Computed values

At the PBEsol level, the band of the torsion of OH bonded to Si (one mode per cell) at the reacting site after the step O-H* + HfCl4 → O-HfCl3* + HCl on amorphous SiO₂ slab bearing 4.1 OH per square nanometer of surface (1.5 nm² per periodic cell) (remark: not checked against measurements; one small patch, and a learned potential made the glass; the product may have lower forms; less sure, as it couples to atoms that were held; rough, from few k-points) shows an infrared intensity (per cell, summed over both in-plane directions) of 130 km/mol. According to PBE0-D3(BJ)/SMD//B3LYP-D4 with 12 explicit outer waters, the reaction of aqueous B(C₂H₄NO₂)(OH)₂ with C₂H₅NO₂ to form B(C₂H₄NO₂)(C₂H₅NO₂)(OH)₂ (ligand, in any protonation state: glycinate) (remark: not checked against measurements, and ωB97M-V/SMD's mean absolute error on binding constants is 2.5 log units) has a log10 of the equilibrium constant at 25 °C of -3.1. At the PBEsol level, polar orthorhombic (Pca21) ZrO₂ with Sn on 6.25% of the cation sites ((001)-oriented film at 0% biaxial strain, single Zr₃₀Sn₂O₆₄ special quasirandom structure) (remark: not checked against measurements) shows a mean static permittivity (at fixed strain) of 26.3, a static permittivity normal to the film (at fixed strain) of 28.3, a mean optical permittivity of 5.50, a static permittivity along the long axis a (at fixed strain) of 22.1, a static permittivity along b (at fixed strain) of 28.4 and a static permittivity along the polar axis c (at fixed strain) of 28.3. At the r2SCAN level, an O atom (bonded to 1 In and 2 Zn; to 1 In and 3 Zn without the defect; 3.17 Å from the defect) at interstitial H (charge -1; as H on metal; nearest metals Zn at 1.7 Å, Zn at 1.7 Å, Zn at 1.9 Å, Zn at 3.1 Å and Zn at 3.2 Å) in amorphous indium-zinc oxide (1:5 In:Zn) (remark: such values missed their lab check; a learned potential made the glass; usually not the lowest form at this charge) shows a quadrupole coupling C_Q of ¹⁷O of 1.50 MHz and a field-gradient asymmetry η of 0.48. According to RPBE+D4, Ti substituting for Al at the coincidence interface of Al-terminated θ-CuAl2(001) with two sheets of graphene (one solute per 1.08 nm² of interface, 3:20 surface-cell match, rotation angle 15°, graphene under 3.5% and -0.4% in-plane strain) (remark: not checked against measurements; an idealized interface, with no sites tried inside the graphene; its dispersion energy is unsure; its electronic state is unsure) has a segregation energy from a substitutional site in bulk CuAl2 (negative if bound) (most stable site) of 0.05 eV. At the RPBE//rev-vdW-DF2 level, decomposition of AlCl₃* to AlCl₂* + Cl* on Al/Sc-terminated Al₃Sc(111) preloaded with 3.0 (Cp)/nm² (slab cell with a surface area of 2.03 nm²) (remark: the surface itself rearranges; the saddle has no imaginary mode on a rigid slab; may include a further rebuilding of the surface) shows an activation barrier from the adsorbed reactant of 0.57 eV. According to RPBE//r2SCAN+rVV10, the etch step *AlF2 + *N + HF(g) + H2O(g) → *AlF2-F + *N-H + H2O(g) (HF splitting its H-F bond over AlF2 and N, with H2O as the proton's relay) on AlN(0001), with three F for every four top Al atoms (A_cell = 1.00 nm²) (remark: not checked against measurements; a barrierless path may exist; a higher saddle may lie on the way; a lower path may exist; other bonds change too; the polar slab has an unscreened field; the saddle covers only a later part of the step) has an overall barrier (largest rise from any state to a later one, desorption included) of 3.33 eV. At the r2SCAN+rVV10 level, the band of the Si-H stretch of SiH bonded to three Mo (one mode per cell) at the reacting site before the step Cl* + SiH3* → SiH3Cl (earlier: SiH3Cl dissociates at its bond to Cl) on clean (110) surface of molybdenum (1.1 nm² per periodic cell) (remark: not checked against measurements) shows an infrared intensity (per cell, field normal to the surface) of 32 km/mol. At the LAK ΔSCF on r2SCAN geometries level, the metal atom (of those within 4 Å) whose 1s level changes most at an O vacancy (charge +2) in amorphous In-Ga-Zn oxide (In:Ga:Zn = 1:1:4) (remark: not checked against measurements; a learned potential made the glass; without the cell's charged background, about 0.2 eV higher per unit of positive charge; some sites include a lasting rearrangement of the glass) shows a core-level Zn 2p binding-energy shift (relative to its element's mean in the defect-free film, mean over the 13 sites where it's bonded to 3 O) of 0.80 eV. At the r2SCAN+rVV10 level, the reaction O-H* + O-ZnEt* → (O)2Zn* + C2H6 (later ligand exchange; following O-H* + ZnEt2 → O-ZnEt* + C2H6; the grafted Zn is bonded to one O and two OH of the surface) on β-Ga₂O₃(010), hydroxylated, terminal OH 5.8 nm⁻², bridging OH 5.8 nm⁻² (in-plane supercell area 1.37 nm²) shows a length of the new Zn-O bond in the product of 1.98 Å. At the HSE06 level, a Pd_Ta center in LiNbO3-type lithium tantalate (remark: a charge may not be stable) shows a zero phonon line (hole capture at charge -2) of 3.09 eV, a relaxation energy (hole capture at charge -2) of 1.14 eV, a mean phonon energy (hole capture at charge -2) of 79 meV, a lower bound on the Huang Rhys factor (hole capture at charge -2) of 14.5, a classical barrier to nonradiative capture (hole capture at charge -2) of 0.82 eV and an emission peak if radiative (hole capture at charge -2) of 1.94 eV. According to TASK on r2SCAN+rVV10 geometries, a shorted capacitor of polar (Pca21) Hf0.5Zr0.5O2 (001) on Ti-ended TiN(111) and under Ta-ended TaN(111) (8 cation planes thick, ordered alloy, rock-salt TiN and rock-salt TaN strained to fit the film, abrupt single-domain model, polarization counted from cubic fluorite, polarized away from the top interface) (remark: not checked against measurements; an electrode reconstructed; the film became distorted at an interface) has an out-of-plane electric field in the film (negative if it opposes the polarization) of -4.6 MV/cm. According to optB88-vdW//rev-vdW-DF2, Si₂H₆ on Si-terminated NbSi₂(101̄2) with 16.3 F atoms per nm² preadsorbed (slab cell with a surface area of 1.53 nm²) (remark: the same calculation in rev-vdW-DF2 missed its lab check on clean surfaces; the surface itself rearranges; it may split as it lands; the layer has a lower arrangement that the search missed; may include a further rebuilding of the surface) has an adsorption energy (negative if bound) of -0.45 eV. According to HSE06-D3(BJ)//r2SCAN+rVV10, the reaction Si2H6(g) → Si2H5* + H* (dissociative adsorption) at two top atoms that face each other across a trough (bare Si and bare Si) on H/Si(110) surface, H-covered everywhere but the reaction site (in-plane supercell area 1.25 nm²) (remark: not checked against measurements) has an adsorption energy before reaction (negative if bound) of -0.42 eV and a reaction energy (from the separated reactants to the product) of -2.67 eV. According to one-shot HSE06 on r2SCAN+rVV10 orbitals and geometries, an unsupported monoclinic θ-Al₂O₃(001) film (C2/m, 6 cation layers) (Miller indices referred to a 11.8 × 2.9 × 5.6 Å cell, 2×1 surface cell, 2 HF adsorbed per 34 Å² cell on each surface) (remark: not checked against measurements) has an energy change from the bare film (per HF taken up, negative if favorable) of -2.791 eV. According to DD-r2SCAN, a Hg_In center in c-indium oxide (In site in a shell of 6 O, mean radius 2.19 Å, charge states +1 and 0 with net moments of 0 μB and 1 μB respectively) (remark: a lower electronic state was found; such values missed their lab check) has a vertical emission energy if radiative (electron capture at charge +1) of 1.20 eV and a vertical photoionization energy (electron release from charge 0) of 3.18 eV. According to r2SCAN, Hf₀.₅Zr₀.₅O₂:Gd (Pca2₁, 12.5% cation-site substitution, 3.12% of O sites vacant for charge balance) (epitaxially strained to the (111) plane of the polar phase at +2% biaxial strain, in its own lowest-energy orientation, single Hf₁₄Zr₁₄Gd₄O₆₂ SQS) (remark: not checked against measurements; the polar phase is strongly distorted; the best-oriented polar phase is strongly distorted) has an energy relative to the polar Pca21 film of 0.0 meV per formula unit. According to r2SCAN, Cd on Ta's site in Ta2N (space group P-31m) has a Bader charge of Cd of 0.22 e, a magnetic moment of Cd of 0 μB, a relaxation volume of 3.8 Å³, a shortest Cd-N distance of 2.34 Å and a shortest Cd-Ta distance of 2.91 Å. At the r2SCAN on r2SCAN+rVV10 geometries level, a C atom (in C3H9Si; bonded to 3 H and Si; one of 2 alike) of reacted SiMe3Cl (split into C3H9Si (on O and Y) and Cl (on Y)) on (111)-oriented bixbyite Y₂O₃ with a bare surface (adsorbed at a surface density of 0.52 × 10¹⁴ per cm²) (remark: other products may be lower) shows a Bader charge of C (ground state) of -0.79 e, a Bader charge of C (with the core hole, counting its charge) of -1.43 e, an adsorbate's gain of Bader electrons with the core hole (which overstates the charge transfer) of 0.10 and a range of the initial-state C 1s shifts over the like atoms (highest less lowest) of 0.11 eV. At the PBEsol ΔSCF on r2SCAN+rVV10 geometries level, an O atom (in C9H21O3Ti; bonded to C and Ti, and to Hf of the surface) of the adsorbed product of the step O-H* + Ti(OiPr)4 → O-Ti(OiPr)3* + iPrOH on (001)-oriented monoclinic HfO₂ after surface hydroxylation (7.6 × 10¹⁴ OH/cm² in bridging sites) (adsorbed at a surface density of 0.95 × 10¹⁴ per cm²) (remark: not checked against measurements; the product may have lower forms) shows a core-level O 1s binding-energy shift (relative to O bonded to C and Ti in gaseous Ti(OiPr)4) of -0.03 eV. According to optB88-vdW//rev-vdW-DF2, the CH₃OH adsorbate on the Ir(111) slab with a pre-existing adlayer of 1.9 Cp rings/nm² (slab cell with a surface area of 1.61 nm²) (remark: the same calculation in rev-vdW-DF2 missed its lab check on clean surfaces; the layer has a lower arrangement that the search missed; the clean surface's cell may differ in width; it binds differently on the clean surface) has a change in adsorption energy from the clean surface (positive if weaker) of 0.10 eV. At the HISS level, O_i in a-In-Ga-Zn-O (In:Ga:Zn = 1:1:2) (per-site values, averaged) (remark: a learned potential made the glass; not checked against measurements; it may sooner change its charge at some sites; a lower hop is often missed) shows a lowest single-hop barrier (charge -2, the spare oxide ion moves on) of 0.96 eV. At the r2SCAN level, a Zn atom (bonded to 3 O; 3.78 Å from the defect) at an O vacancy (charge +2; the missing O was bonded to 3 Ga; nearest metals Ga at 1.8 Å, Ga at 2.2 Å, Ga at 2.5 Å, Zn at 2.9 Å and Zn at 3.8 Å) in amorphous gallium-zinc oxide (1:1 Ga:Zn) (remark: such values missed their lab check; a learned potential made the glass; includes a lasting rearrangement of the glass) shows a quadrupole coupling C_Q of ⁶⁷Zn of 48.4 MHz and a field-gradient asymmetry η of 0.23. According to PBEsol, a 3-atom Mn cluster on bare WC(0001), ending in W (lowest form found, unreacted with the surface) (remark: the same calculation in r2SCAN+rVV10 missed its lab check) has a binding energy per atom against isolated adatoms (positive if bound) of 0.34 eV, an energy to detach one atom as an isolated adatom of 0.80 eV and a binding energy per atom against free atoms (positive if bound) of 3.83 eV. According to r2SCAN, a Ga atom (bonded to 5 O; 3.18 Å from the defect) at interstitial H (charge -1; as H on metal; nearest metals Ga at 1.6 Å, Ga at 2.0 Å, Ga at 2.9 Å, Ga at 3.0 Å and In at 3.1 Å) in amorphous indium-gallium oxide (1:2 In:Ga) (remark: such values missed their lab check; a learned potential made the glass; usually not the lowest form at this charge; the sign means little, as η is near 1) has a quadrupole coupling C_Q of ⁷¹Ga of -9.4 MHz and a field-gradient asymmetry η of 0.98. At the HSE06-D3(BJ) on r2SCAN+rVV10 geometries level, one HF molecule on free-standing monolayer h-BN with a 13-atom hole (the three rings about one B) whose 9 rim atoms each carry one H (remark: r2SCAN+rVV10 missed its lab check on the few such cases measured) shows an adsorption energy (in its physisorption well, negative if bound) of -0.270 eV. According to PBEsol, Sb_Si substitutional defect at the coincidence-site interface of tetragonal-phase MoSi₂(110) and Ta-terminated WC-structured TaN(0001) (interfacial solute density of one atom per 0.71 nm², 4:9 surface cells in coincidence at 0.1°, TaN side strained by 2.8% and 2.5%) (remark: not checked against measurements; an idealized interface, with no sites tried inside the TaN) has a segregation energy from a substitutional site in bulk MoSi2 (negative if bound) (most stable site) of -0.27 eV. According to rev-vdW-DF2, the reaction cyclo[CH(SiI2)CHCHCHCH]* → cyclo[CH(SiI)CHCHCHCH]* + I* on Mo/Si-terminated tetragonal MoSi2(110) (remark: the saddle has no imaginary mode on a rigid slab) has a Si-I distance in the transition state (breaking bond) of 3.52 Å, a net Bader charge on the adsorbate in the transition state of -1.81 e and a zero-point correction to the forward barrier of -0.01 eV. According to r2SCAN, amorphous Ru₅₀Ta₅₀ with one Ru atom replaced by Pt (mean across local environments, one per site) (remark: not checked against measurements; a learned potential made the glass; only 2 sites gave a value; sites were chosen for an easy hop of the host's atom) has a binding energy to a neighbouring Ru vacancy (positive if they attract) of 0.15 eV and a barrier to hop into a neighbouring Ru vacancy of 0.77 eV. At the PBEsol level, In-substituted BaZrO₃ perovskite (2 In replacing Zr, 1 O vacancy, 8-f.u. cell) (lowest-energy configuration found, zero stress, Pmm2, pseudocubic axes a ≤ b ≤ c, single domain at 0 K, clamped strain) (remark: not checked against measurements; the cell is polar, so this may be a frozen ferroelectric's response) shows a permittivity between fields of ±1 MV/cm (along b) of 46.8, a polarization induced by 1 MV/cm (along b) of 4.06 μC/cm² and an energy density stored at 1 MV/cm (along b) of 2.01 J/cm³. At the G0W0@r2SCAN + r2SCAN relaxation energies level, a Re_C center in silicon carbodiimide nitride (space group Aea2) (remark: spin-orbit coupling matters here, and is left out; less sure for a partly filled d or f shell; the carriers may be the host's own; a charge may not be stable; the host's gap may be too narrow; not converged with the cell's size; not checked against measurements) shows a transition level above valence band (-1/-2) of 5.00 eV. At the r2SCAN-D4//ωB97X-D3(BJ) level, the gas-phase metathesis reaction V(N(CH₃)₂)4 + AlH₃ ⟶ VH(N(CH₃)₂)3 + AlH₂(N(CH₃)₂) (remark: not checked against measurements) shows a transition-state enthalpy at 298 K (relative to the separated reactants, doublet path, step 1 of 2) of -16.8 kJ/mol.